Simulation summary

[PBEsol (partly with r2SCAN force constants) + T-matrix and Boltzmann transport] 3C-silicon carbide, substitutional phosphorus impurity at the carbon site, +1 charge state, 1 × 10²⁰ defects per cm³, excluding phonon scattering by free carriers (remark: the same calculation in r2SCAN missed its lab check on dopants that give free carriers; may not be converged in the phonon mesh): lattice thermal conductivity at 300 K with defect scattering from the mass difference only = 381 W/mK
[r2SCAN + T-matrix and Boltzmann transport] wurtzite aluminum nitride, substitutional iron impurity at the aluminum site, q = +1, S = 4/2, n_def = 1×10²⁰ cm⁻³, without phonon–carrier scattering, orientational average (remark: this method missed its lab check on dopants that give free carriers; the defect's scattering is probably a little low; leaves out scattering by the defect's spin or reorientation; sensitive to a small gap between the defect's levels): lattice contribution to thermal conductivity at 300 K including boundary scattering with Lb = 20 nm = 27.7 W/mK, lattice contribution to thermal conductivity at 300 K including boundary scattering with Lb = 100 nm = 55.4 W/mK, lattice contribution to thermal conductivity at 300 K including boundary scattering with Lb = 1000 nm = 92.7 W/mK
[r2SCAN + T-matrix and Boltzmann transport] bixbyite indium oxide, arsenic at an interstitial site, +3 charge state, excluding phonon scattering by free carriers (remark: this method missed its lab check on dopants that give free carriers; the defect's scattering is probably a little low; rough, as an atom is too loosely held to be harmonic): κL at 300 K with 1 × 10¹⁷ defects/cm³ = 13.4 W/mK, lattice thermal conductivity at 300 K for a defect concentration of 1 × 10¹⁸ cm⁻³ = 12.8 W/mK, lattice thermal conductivity (LTC) with 1 × 10^19 defects/cm^3 at T = 300 K = 10.3 W/mK, lattice thermal conductivity (LTC) with 1 × 10^20 defects/cm^3 at T = 300 K = 5.13 W/mK
[r2SCAN + T-matrix and Boltzmann transport] indium gallium zinc oxide [R3m], substitutional antimony impurity at the zinc site, modeled as ordered, net charge +3 per defect, ignoring phonon scattering by free carriers, mean over all directions (remark: this method missed its lab check on dopants that give free carriers; the defect's scattering is probably a little low; the real, disordered material conducts heat much less well): κL at 300 K with 1 × 10¹⁷ defects/cm³ = 24.8 W/mK, lattice thermal conductivity at 300 K for a defect concentration of 1 × 10¹⁸ cm⁻³ = 24.6 W/mK, lattice thermal conductivity (LTC) with 1 × 10^19 defects/cm^3 at T = 300 K = 23.5 W/mK, lattice thermal conductivity (LTC) with 1 × 10^20 defects/cm^3 at T = 300 K = 18.1 W/mK, lattice thermal conductivity (LTC) with 1 × 10^21 defects/cm^3 at T = 300 K = 9.74 W/mK